CuAl3PN5 in P21
functional: DFT (r2SCAN)
E_form: -1.07 eV per atom

NaHoGe2Te4 in Pm
functional: r²SCAN+rVV10
E_form: -0.78 eV per atom

Sn2SbTe in R-3m
functional: r²SCAN+rVV10
E_form: -0.12 eV per atom

ZrNiAs in P-6m2
functional: OFR2
E_form: -0.95 eV per atom

Tl2WO6 in P212121
functional: hybrid DFT (HSE06)
E_form: -1.24 eV per atom

Hg4Ti2Te3S in P-3m1
functional: DFT (r2SCAN)
E_form: -0.57 eV per atom

nepheline (NaAlSiO4) in P63
functional: DFT (r2SCAN)
E_form: -2.97 eV per atom
experiment: formation enthalpy = -504 kcal/mol (nepheline, 298 K)

NaLuPt6Ag2B2 in P6/mmm
functional: DFT (r2SCAN)
E_form: -0.59 eV per atom

Ba4WO7 in P21
functional: hybrid DFT (HSE06)
E_form: -2.67 eV per atom

La3AlTiS7 in P63
functional: DFT (r2SCAN)
E_form: -2.14 eV per atom

Lu11AgTa4O28 in C2
functional: r²SCANh
E_form: -3.44 eV per atom

Nd5Zn4I in P4/mmm
functional: r²SCAN+rVV10
E_form: -0.46 eV per atom

Y2Ni17 in R-3m
functional: DFT (r2SCAN)
E_form: -0.17 eV per atom

Sr7BeMn16F48 in Cm
functional: hybrid DFT (HSE06)
E_form: -3.23 eV per atom

Ti4CuAu3 in Pmm2
functional: DFT-LDA
E_form: -0.36 eV per atom

MoAs2S in P-1
functional: DFT (r2SCAN)
E_form: -0.45 eV per atom

Rb2Mo3Tc3Sb3Se3 in Pm, spin-unpolarized
functional: r²SCAN+rVV10
E_form: -0.47 eV per atom

Zr4O2N3 in P-3m1
functional: DFT (r2SCAN)
E_form: -2.40 eV per atom

In15GaO24 in R-3
functional: DFT (r2SCAN)
E_form: -1.86 eV per atom

Sr4Bi2O in P4/nmm
functional: SCAN
E_form: -1.53 eV per atom

TaPd5Te in P4/mmm
functional: DFT (PBEsol)
E_form: -0.36 eV per atom

Pt3Ga4Ge3 in Im-3m
functional: DFT (r2SCAN)
E_form: -0.31 eV per atom

Ti2AlGeSi2 in Amm2
functional: DFT (r2SCAN)
E_form: -0.53 eV per atom

HoNi4In in F-43m
functional: DFT (r2SCAN)
E_form: -0.40 eV per atom